DFT results

orthorhombic gallium aluminum arsenide Ga2AlAs3 in Imm2 (biaxially strained by +2% in the (001) plane) was studied in PBEsol+D3(BJ), where its electron band mass equals 0.06 mₑ.
Within PBEsol, ZrMo3N4 in P-3m1 (remark: without LO-TO splitting) is found to have a highest phonon wavenumber at q = 0 (without LO–TO splitting) of 606 cm^-1.
Within HSE06@PBE, rhombohedral PbSeTeZn in R3m is found to have a computed lowest direct band-gap energy E_dir of 1.933 eV.
Within PBE, cubic dysprosium cobalt phosphide Dy6Co6P17 in I-43m is found to have an atomic volume of 16.8 Å³ per atom.
trigonal S7SeSn3V in P3m1 (biaxially strained by +2% in the (0001) plane) was studied in rev-vdW-DF2, where its lattice parameter along the a axis equals 3.694 Å, its c-axis lattice parameter equals 22.95 Å, its crystallographic density Dx equals 4.349 g/cm^3, its mean nearest-neighbour distance equals 2.570 Å, its distance from tin to the closest atom in its first coordination shell equals 2.595 Å and its maximum first-shell Sn–neighbour separation r_max equals 2.695 Å.
Within PET-OMat-S (machine-learned potential), hexagonal zirconium iron telluride Zr6FeTe2 in P-62m (biaxially strained by +1.5% in the (0001) plane) is found to have a strain energy of 4.482 meV per atom and an avg. in-plane stress (+ = tension) of 2.450 GPa.
monoclinic cadmium mercury telluride CdHg2Te3 in Cm was studied in PET-OMAD-S (machine-learned potential) (remark: without LO-TO splitting), where its highest phonon wavenumber at q = 0 (without LO–TO splitting) equals 150 cm^-1.
Within revPBE, rhombohedral CuZr intermetallic in R-3m is found to have a DOS within ~0.2 eV of EF of 1.120 states/eV per atom, a mean magnitude of the group velocity on the Fermi surface of 3.848 10⁵ m/s and a relative energy E_rel (reference: Cm structure) of 299.2 meV per atom.